First-principles data

A neutral selenium-site vacancy (next to 3 Mo) in orthorhombic WMo$_{3}$Se$_{4}$Te$_{4}$ in Pmm2, No. 25 (24-atom cell, from the pure elements) was studied in r²SCAN+rVV10, where its E$_{f}$ equals 3.29 eV.
The (100) facet of monoclinic Ga$_{2}$AlAs$_{3}$ in C2, No. 5 (12.0 Å film) was studied in DFT-HSE06, where its ionization potential (IP) equals 5.49 eV.